Calculated properties

According to PBEsol, Pt3IrGe4 [C2/m] has a density of electronic states g(E) within roughly 0.2 eV on either side of the Fermi level of 0.331 states/eV per atom, a modulus of rigidity (Hill average) of 51.09 GPa, an aggregate Young's modulus Y (VRH) of 139.6 GPa, a polycrystalline Poisson's ratio ν (Hill average) of 0.366, a longitudinal acoustic velocity (polycrystalline average) of 4.228 km s⁻¹ and an isotropic aggregate VS of 1.943 km s⁻¹. At the LDA level, HfTe₆TiZr [Cm] shows a density of electronic states g(E) within roughly 0.2 eV on either side of the Fermi level of 0.358 states/eV per atom. At the PBEsol level, B2 YbZn shows a density of electronic states g(E) within roughly 0.2 eV on either side of the Fermi level of 0.470 states/eV per atom and a ⟨vF⟩ of 6.769 10⁵ m/s. According to MVS, CoNiSb₄V₂ [P3̄m1] ((0001)-plane biaxial strain: +1.5%) (remark: doubtful: the average over energy may be far from the value at the Fermi level itself, and can even change the other way) has a density of electronic states g(E) within roughly 0.2 eV on either side of the Fermi level of 0.791 states/eV per atom. According to HSE06, HfSi₄TiZr₄ [P4/m] ((001)-plane biaxial strain: -2%) has a density of electronic states g(E) within roughly 0.2 eV on either side of the Fermi level of 0.644 states/eV per atom, a strain energy of 14.12 meV atom⁻¹ and an average in-plane stress (σxx + σyy)/2 (tensile > 0) of -6.193 GPa. At the PBEsol level, Al₃C₃HfSi [R3m] shows a density of electronic states g(E) within roughly 0.2 eV on either side of the Fermi level of 0.458 states/eV per atom. At the LDA level, Ba₃InO [Pm3̄m] shows a density of electronic states g(E) within roughly 0.2 eV on either side of the Fermi level of 0.911 states/eV per atom. According to r²SCAN, CoNiInSb [Pmma] (+3% biaxial strain in the (100) plane) has a density of electronic states g(E) within roughly 0.2 eV on either side of the Fermi level of 0.548 states/eV per atom, a spin polarization near the Fermi level of -21.80 % and a highest spin moment of any atom of 1.292 μB. At the PBEsol level, Al₈Ir [I4/mmm] (at 20 GPa) shows a density of electronic states g(E) within roughly 0.2 eV on either side of the Fermi level of 0.392 states/eV per atom. According to MS-PBEl, RhCu2Al4 [Cmmm] (+2% biaxial strain in the (001) plane) has a density of electronic states g(E) within roughly 0.2 eV on either side of the Fermi level of 0.238 states/eV per atom. According to LDA, Au₂Li [Fd3̄m] has a density of electronic states g(E) within roughly 0.2 eV on either side of the Fermi level of 0.255 states/eV per atom. According to HSE06, InScZr₄ [Cmmm] has a density of electronic states g(E) within roughly 0.2 eV on either side of the Fermi level of 0.618 states/eV per atom.